{"formula": "tetragonal CdHgSe2", "sg": "P-4m2, no. 115", "case": "+1% biaxial strain in the (001) plane", "xc": "WC", "remark": "without LO-TO splitting", "highest zone-center phonon frequency [cm⁻¹]": 188}
{"formula": "tetragonal TiMoN2", "sg": "P4/mmm, no. 123", "xc": "PBEsol", "density of states within about 0.2 eV of the Fermi level [states/eV per atom]": 0.598, "mean Fermi velocity [10⁵ m/s]": 5.259}